Calculated properties

At the r2SCAN+U level, tetragonal MnZnMg30O32 (P4/mmm) shows a shortest Mg–O distance of 2.05 angstrom, a shortest Zn–O distance of 2.07 angstrom and a shortest Mn–O distance of 2.15 angstrom.
At the r²SCAN level, La4Ru3 (C2/m) shows a Ru–Ru nearest-neighbor distance of 2.60 angstrom and a shortest La–Ru distance of 2.69 angstrom.
At the r²SCAN level, tetragonal Pt4Sr2Si3 (I-4m2) shows a shortest Pt–Si distance of 2.40 angstrom and a shortest Sr–Si distance of 3.18 angstrom.
According to r2SCAN+U, monoclinic Mo2CaO4 (Cm) has a shortest Mo–O distance of 2.10 angstrom and a shortest Ca–O distance of 2.21 angstrom.
At the r²SCAN level, orthorhombic FePt2Ge (Fmmm) shows a shortest Fe–Ge distance of 2.48 angstrom and a shortest Pt–Ge distance of 2.50 angstrom.
According to r2SCAN+rVV10, Cs6HCl3F2 (C2/m) has a shortest Cs–F distance of 3.04 angstrom, a shortest Cs–H distance of 3.13 angstrom and a shortest Cs–Cl distance of 3.36 angstrom.
At the r2SCAN+rVV10 level, monoclinic Li2RbIBr2 (P2_1/m) shows a shortest Li–Br distance of 2.41 angstrom, a shortest Li–I distance of 2.80 angstrom and a shortest Rb–Br distance of 3.44 angstrom.
According to r²SCAN, hexagonal CrMgB4 (P6/mmm) has a B–B nearest-neighbor distance of 1.74 angstrom, a shortest Cr–B distance of 2.33 angstrom and a shortest Mg–B distance of 2.50 angstrom.